{"formula": "the reactant complex of the gas-phase protolysis AlF3 + HI → AlF2I + HF", "case": "singlet", "xc": "ωB97X-D3(BJ)", "entropy difference ΔS vs. free reactants (298 K, 1 bar) [J/(mol K)]": -108.5, "sum of Hirshfeld charges on the atoms of the first reactant [e]": -0.34}
{"formula": "reactant complex of the gas-phase ligand exchange Pt(acac)2 + AlCl3 → Pt(acac)Cl + Al(acac)Cl2", "case": "singlet; acac: acetylacetonate", "xc": "ωB97X-D3(BJ)", "entropy difference ΔS vs. free reactants (298 K, 1 bar) [J/(mol K)]": -167.3, "sum of Hirshfeld charges on the atoms of the first reactant [e]": 0.39}
{"formula": "an intermediate of the gas-phase ligand exchange SiBr4 + AlH(CH3)2 → SiHBr3 + Al(CH3)2Br", "case": "singlet, with both the old and the new bonds", "xc": "ωB97X-D3(BJ)", "entropy difference ΔS vs. free reactants (298 K, 1 bar) [J/(mol K)]": -164.6, "Si···Al separation in the additional bonding contact between the reactants [Å]": 2.91, "Si–Al Mayer BO (additional inter-reactant bond)": 0.15, "sum of Hirshfeld charges on the atoms of the first reactant [e]": -0.04}
{"formula": "reactant complex of the gas-phase oxygen transfer Ir(MeCp) + N2O → IrO(MeCp) + N2", "case": "triplet electronic state", "xc": "ωB97X-D3(BJ)", "entropy difference ΔS vs. free reactants (298 K, 1 bar) [J/(mol K)]": -149.4, "d(Ir–N) of the shorter extra bond linking the two reactants [Å]": 1.84, "bond order (Mayer) of the shorter extra iridium–nitrogen bond joining the two reactants": 1.31, "Ir–N bond length for the longer additional bond between the two reactants [Å]": 3.03, "Mayer bond order of the longer additional Ir-N bond between the two reactants": 0.13, "sum of Hirshfeld charges on the atoms of the first reactant [e]": 0.22}